At the DFT-LDA level, a bilayer of PtSSe (S-Pt-Se from the bottom) on GaS midway between AbbA BcA and AbbA CaB stacking (registry given bottom first, anions in caps, strained to a shared lattice constant a) (remark: not checked against measurements) shows a stacking energy relative to AbbA BcA of 25.22 meV per unit cell, an interlayer separation measured between the facing planes of atoms of 2.962 Å and an electrostatic potential difference (vacuum above minus vacuum below) of 487.6 mV.